vdW-DF-cx run on ordered WS1.5Te0.5 in P-3m1, #164, ordered P3m1 structure with 5% unlike-atom pairs (remark: doubtful: it includes the strain energy of another functional's geometry) finished: ΔH_f = -0.69 eV per atom
DFT (r2SCAN) run on Hf4CN3 in Pmmm, at 3 GPa finished: volume per atom = 11.7 Å³ per atom
MACE-MPA-0 (machine-learned potential) run on Gd2O3 in P-3m1, #164, fixed La2O3 cell finished: lowest optical phonon frequency at Γ (imaginary shown as negative) = -58.60 cm⁻¹
GLLB-SC run on high quartz (O2Si), ε_biax = -2% in the (0001) plane (remark: doubtful) finished: direction-averaged hole mass m_h (harmonic mean) = 2.566 mₑ
DFT-PBE run on WMoSSe3 in P3m1 finished: calculated minimum direct energy gap = 1.012 eV
DFT-PBE run on As2BGa in P-4m2, #115, fixed AlBAs2 cell finished: elastic stiffness constant C33 = 168.0 GPa, elastic stiffness constant C44 = 75.48 GPa, ν_VRH = 0.201, longitudinal wave velocity of the polycrystalline aggregate = 5.758 km s⁻¹, transverse acoustic velocity v_T in polycrystalline form = 3.523 km s⁻¹, θ_D from elastic constants = 437.6 K
AM05 run on ordered Mg0.5Zn0.5O in R-3m, #166, uniaxial [0001] strain of -1% finished: ΔE vs. the undeformed cell = 0.968 meV/atom, σ_uniaxial (tensile > 0) = -2.580 GPa
GFN1-xTB (tight binding) run on GaAl6As6P in R3m finished: volume per atom = 21.9 Å³ per atom